Simulation summary

| compound | space group | system | method | result |
|---|---|---|---|---|
| Na<sub>3</sub>V<sub>5</sub>O<sub>12</sub> | P-1 | element: Na | r2SCAN+U | mean binding energy of the Na 3.78 eV; mean voltage for removing all the Na 3.78 V; swelling with the Na, against the emptied crystal 5.6 %; energy above rivals with all the Na removed 99 meV per atom; largest strain on taking out all its Na 2.5 % |
| NaV<sub>4</sub>O<sub>8</sub> | I-4 | element: Na | r2SCAN+U | mean binding energy of the Na 2.84 eV; mean voltage for removing all the Na 2.84 V; swelling with the Na, against the emptied crystal -0.4 %; energy above rivals with all the Na removed 54 meV per atom; largest strain on taking out all its Na 0.3 % |
| NaCu(SO<sub>4</sub>)F | C2/c | element: Na | r2SCAN | mean binding energy of the Na 4.96 eV; mean voltage for removing all the Na 4.96 V; swelling with the Na, against the emptied crystal 15.8 %; energy above rivals with all the Na removed 61 meV per atom; specific energy as a cathode for Na 659 Wh/kg |